DFT (LDA) run on Hf2RuSi2 (space group C2/m), neutral V_Hf (15-fold site), 30-atom cell finished: density of electronic states g(E) within roughly 0.4 eV on either side of the Fermi level = 0.528 states/eV per atom
MS-B86bl run on Ni3Zn2B (space group C2/m), Ga_B, 1 in 6 finished: density of electronic states g(E) within roughly 0.4 eV on either side of the Fermi level = 0.414 states/eV per atom
DFT-PBEsol run on HfZr2Rh2NiAl3 (space group Cm), neutral Hf_Rh, 27-atom cell finished: density of electronic states g(E) within roughly 0.4 eV on either side of the Fermi level = 0.570 states/eV per atom
HSE06+D3(BJ) run on ordered TaW0.5Mo0.5Se4 (space group P3m1), Sb_Ta (site 2 of 2), 1 in 6 finished: density of electronic states g(E) within roughly 0.4 eV on either side of the Fermi level = 0.256 states/eV per atom
WC run on LaZnGe (space group I-4m2) finished: density of electronic states g(E) within roughly 0.4 eV on either side of the Fermi level = 0.544 states/eV per atom
HISS run on Ti3Ge (space group Pm-3n), neutral V_Ge, 32-atom cell finished: density of electronic states g(E) within roughly 0.4 eV on either side of the Fermi level = 1.004 states/eV per atom
r²SCAN-L run on Ba3InO (space group Pm-3m) finished: density of electronic states g(E) within roughly 0.4 eV on either side of the Fermi level = 0.795 states/eV per atom
DFT-PBEsol run on Ag2CrO2 (space group P-3m1), neutral V_O, 35-atom cell finished: density of electronic states g(E) within roughly 0.4 eV on either side of the Fermi level = 0.431 states/eV per atom, spin polarization near the Fermi level = 77.88 %, cell spin magnetic moment = 18.83 Bohr magnetons, highest spin magnetic moment among all atomic sites = 2.295 Bohr magnetons